Calculated properties

HSE06+D3(BJ)//r2SCAN+rVV10 run on Rh_4/α-cristobalite SiO₂(101), F coverage 4.9 per nm², lowest form found, unreacted with the surface (remark: the same calculation in r2SCAN+rVV10 missed its lab check; rests on an intact structure that is metastable against reacting with the surface) finished: energy released per atom on forming the adsorbed cluster from free gas-phase atoms (positive if exothermic) = 2.06 eV, dissociation energy into adsorbed 2-atom and 2-atom clusters = 3.60 eV
PBEsol run on Pt_3/Si(100)-p(2×2), clean, asymmetric dimers, lowest form found, including any reaction with the surface (remark: the same calculation in r2SCAN+rVV10 missed its lab check; it reacts with the surface, and a lower structure may well be missing; the program warned about an electronic state) finished: energy released per atom on forming the adsorbed cluster from free gas-phase atoms (positive if exothermic) = 6.95 eV
PBEsol run on cluster of 3 Pt atoms on freestanding single-layer MoS₂ with one S vacancy per 16 top-layer S sites, lowest form found, unreacted with the surface (remark: the same calculation in r2SCAN+rVV10 missed its lab check; the program warned about an electronic state) finished: energy released per atom on forming the adsorbed cluster from free gas-phase atoms (positive if exothermic) = 5.10 eV
PBEsol run on 2-atom Pt cluster on Ru(0001), with a full layer of H in fcc hollows, lowest form found, including any reaction with the surface (remark: the same calculation in r2SCAN+rVV10 missed its lab check; it reacts with the surface, and a lower structure may well be missing; the program warned about an electronic state) finished: energy released per atom on forming the adsorbed cluster from free gas-phase atoms (positive if exothermic) = 5.54 eV
PBEsol run on a 3-atom Pt cluster on bare TiN(111), ending in Ti, lowest form found, unreacted with the surface (remark: the same calculation in r2SCAN+rVV10 missed its lab check; includes a change of the slab's own moment; the program warned about an electronic state; the slab's magnetism may be an artefact) finished: energy released per atom on forming the adsorbed cluster from free gas-phase atoms (positive if exothermic) = 7.49 eV
HSE06+D3(BJ)//r2SCAN+rVV10 run on Zn6 cluster adsorbed on clean alpha-Al₂O₃(0001), lowest form found, unreacted with the surface (remark: the same calculation in r2SCAN+rVV10 missed its lab check; the flat form isn't level) finished: energy released per atom on forming the adsorbed cluster from free gas-phase atoms (positive if exothermic) = 1.03 eV, dissociation energy into adsorbed 4-atom and 2-atom clusters = 1.88 eV
rev-vdW-DF2 run on 3-atom Ni cluster on single-layer hexagonal BN, lowest form found, unreacted with the surface (remark: the same calculation in r2SCAN+rVV10 missed its lab check; the program warned about an electronic state; a cluster changed between flat and heaped in this method) finished: energy released per atom on forming the adsorbed cluster from free gas-phase atoms (positive if exothermic) = 2.36 eV
HSE06+D3(BJ)//r2SCAN+rVV10 run on Ag_4/Ge(100)-p(2×2), clean, asymmetric dimers, lowest form found, unreacted with the surface (remark: the same calculation in r2SCAN+rVV10 missed its lab check) finished: energy released per atom on forming the adsorbed cluster from free gas-phase atoms (positive if exothermic) = 2.51 eV, dissociation energy into adsorbed 2-atom and 2-atom clusters = 0.57 eV